Simulation summary

r2SCAN predicts that a Zn atom (with a share of the trapped electrons; neighbours O at 1.96, 2.06 and 2.20 Å; nearest metal Zn at 2.42 Å; 2.44 Å from the defect) at interstitial H (charge -1; as a hydroxyl; nearest metals Zn at 2.3 Å, Zn at 2.3 Å, Zn at 2.4 Å, Zn at 2.6 Å and Zn at 2.9 Å) in a-Ga-Zn-O (cation ratio Ga:Zn = 1:5) (remark: a learned potential made the glass; it may ionize in a larger cell; metals trap two of the electrons, and in HSE06 such forms are almost never as stable as charge +1; includes a lasting rearrangement of the glass) has a number of s electrons gained within the atom's sphere on introducing the defect of 0.12.
r2SCAN gives a Zn atom (with a share of the trapped electrons; neighbours O at 2.02, 2.02 and 2.08 Å; nearest metal Ga at 2.46 Å; 1.74 Å from the defect) at an O vacancy (charge 0; the missing O was bonded to 1 Ga and 3 Zn; nearest metals Ga at 1.4 Å, Zn at 1.7 Å, Zn at 1.8 Å, Zn at 2.5 Å and Zn at 3.5 Å) in amorphous In-Ga-Zn oxide (In:Ga:Zn = 1:3:6) (remark: a learned potential made the glass) a number of s electrons gained within the atom's sphere on introducing the defect of 0.07.
r2SCAN gives an In atom (with a share of the trapped electrons; neighbours O at 2.12, 2.15, 2.17 and 2.33 Å; nearest metal In at 2.86 Å; 2.04 Å from the defect) at an O vacancy (charge 0; the missing O was bonded to 3 In and 1 Zn; nearest metals In at 1.8 Å, In at 2.0 Å, Zn at 2.5 Å, In at 2.7 Å and In at 3.5 Å) in a-In-Zn-O (cation ratio In:Zn = 1:3) (remark: a learned potential made the glass; it may ionize in a larger cell) a number of s electrons gained within the atom's sphere on introducing the defect of 0.06.
r2SCAN gives an In atom (with a share of the trapped electrons; neighbours O at 2.14, 2.27, 2.28, 2.37 and 2.38 Å; nearest metal Zn at 2.76 Å; 1.83 Å from the defect) at an O vacancy (charge 0; the missing O was bonded to 2 In and 2 Zn; nearest metals Zn at 1.6 Å, Zn at 1.8 Å, In at 1.8 Å, In at 2.5 Å and Zn at 3.7 Å) in amorphous In-Ga-Zn-O (In:Ga:Zn = 3:1:1) (remark: a learned potential made the glass) a number of s electrons gained within the atom's sphere on introducing the defect of 0.07.